crystal; symmetry; case; method; remark; result
Ge2NiTi; Pmn2_1, no. 31; (100) face, slab thickness = 3.9 Å; LDA; doubtful: it includes the strain energy of another functional's geometry; surface energy 1.38 J/m²
Al3Cu; Pm-3m, no. 221; (111) face, slab thickness = 6.8 Å; PBEsol; doubtful: it includes the strain energy of another functional's geometry; surface energy 0.93 J/m²
Cd5ZnSe6; R3; Bi substituting for Cd (site 2 of 3), 1 in 10; mBJ; -; "net spin moment of the cell 1 μB; largest spin moment on one atom 0.380 μB"
nickel monoxide; R-3m, no. 166; neutral native O interstitial (O_i), 28 atoms per supercell; PBE; -; largest spin moment on one atom 1.318 μB
In3NAs2; Imm2; (100) surface, 8.0 Å film; WC; -; ionization energy 5.09 eV
PbSb2Te4; R-3m, no. 166; two-dimensional crystal, 1 layer thick; rev-vdW-DF2; -; electron affinity 4.51 eV
hafnium titanate; P-42_1m, no. 113; -; MACE-MPA-0 (machine-learned potential); -; volume 11.7 Å³ per atom
MoSi4W; Cmme, no. 67; -; PET-OMat-S (machine-learned potential); -; volume 13.6 Å³ per atom
HfS3SeSn; P3m1, no. 156; As incorporated on the Se sublattice (As_Se), 1/4 substitution; PBE+D3(BJ); -; substitution energy 2.15 eV
barium metatantalate; Pbam, no. 55; (100) face, slab thickness = 9.1 Å; PBEsol; -; electron affinity 3.12 eV
H2KP; P2_1/m, no. 11; -; MACE-MPA-0+D3(BJ) (machine-learned potential); -; elastic Debye temperature 278.9 K
HfN2Ti; P4/mmm, no. 123; (110) face, slab thickness = 4.3 Å; LDA; -; work function 3.03 eV
F6KNaZn2; Fm-3m, no. 225; -; PBE; -; "mean electronic relative permittivity 2.285; long-wavelength refractive index (mean over directions) 1.512; birefringence (extraordinary less ordinary index) 0.000"
AlGaIn2N4; Pm, no. 6; -; MACE-MPA-0 (machine-learned potential); -; formation energy -0.40 eV per atom
In2P3Tl; P3m1, no. 156; (11-20) face, slab thickness = 6.3 Å; HSEsol; -; computed band gap 1.14 eV
Li2MgPb; P6_3/mmc, no. 194; neutral Li antisite on the Pb site (Li_Pb), 24 atoms per supercell; PBE+D3; doubtful: the moment doesn't fit the electron count, so bands are partly filled on this k-mesh; computed gap between filled and empty levels 0.000 eV
Hf2CN; C2/m; O substituting for N (site 1 of 2), 25% O; r²SCAN; doubtful: the average over energy may be far from the value at the Fermi level itself, and can even change the other way; density of states within about 0.4 eV of the Fermi level 0.239 states/eV per atom
Co3Fe3Mn2; R-3m, no. 166; -; PET-OMat-S (machine-learned potential); -; bulk modulus 161 GPa
zinc(II) selenide; -; (10-10) surface slab, approximately 14 Å thick, with Te on the outermost Se sites; HSE06@PBE; -; electron affinity 3.48 eV
AlC2Nb3; P6_3/mmc, no. 194; -; PBE; -; "lattice constant a 3.123 Å; lattice constant c 19.19 Å"
GeO8Si2Sn; Cmm2, no. 35; neutral Si monovacancy (V_Si) (site 1 of 2), 24-atom host supercell, chemical potentials taken from the elemental phases; PBEsol; doubtful; formation energy 13.90 eV
Ni2InSb; Pmn21; (100) surface, 7.7 Å film; PBEsol; -; "mean distance to the nearest neighbour 2.525 Å; distance between the film's outermost nuclei 6.113 Å; shortest distance between two atoms 2.513 Å"
Pd2Pt; P-3m1, no. 164; Co incorporated on the Pt sublattice (Co_Pt), 1/9 substitution; PBEsol; -; "lattice constant a 2.739 Å; lattice constant c 6.710 Å; mean distance from the doped site to its 12 nearest neighbours 2.709 Å; change in volume per atom -0.850 %"
Ga2In2As3Sb; Pmm2; -; PBE+D3(BJ); doubtful: it includes the strain energy of another functional's geometry; formation energy -0.18 eV per atom